r2SCAN+rVV10 gives Au2BaGeSeS3 (P1) a barium 5p occupation number per atom of 6.0, a mean energy of the filled barium 5p states measured from the valence band edge of -13.43 eV, a gold 5d occupation number per atom of 9.6, a mean energy of the filled gold 5d states measured from the valence band edge of -3.66 eV, a germanium 4s occupation number per atom of 1.2 and a mean energy of the filled germanium 4s states measured from the valence band edge of -10.79 eV. r2SCAN meta-GGA gives ZnCo3La2Ge4 (P-4m2) a mean atoms-in-molecules (AIM) basin volume for La of 20.7 Å³, a mean atoms-in-molecules (AIM) basin volume for Co of 14.8 Å³, a mean atoms-in-molecules (AIM) basin volume for Zn of 15.3 Å³ and a mean atoms-in-molecules (AIM) basin volume for Ge of 19.0 Å³. r2SCAN meta-GGA gives Cu4Sc2As5 (I4/mmm) an average partial charge on scandium by Bader partitioning of 1.63 e, an average partial charge on copper by Bader partitioning of 0.19 e and an average partial charge on arsenic by Bader partitioning of -0.80 e. r2SCAN meta-GGA gives Fe2Mn2VTaGe2 (P-4m2) a formation energy from the elements of -0.11 eV atom⁻¹.